| Formula | Space group | Case | Method | Charge-state transition level (1+/0) referenced to the VBM [eV] | Charge-state transition level (1+/0) under the CBM [eV] |
|---|---|---|---|---|---|
| monoclinic magnesium gallium oxide (MgGa₄O₇) | C2/c, no. 15 | gallium-on-magnesium antisite | HSE06 | 4.47 | 0.04 |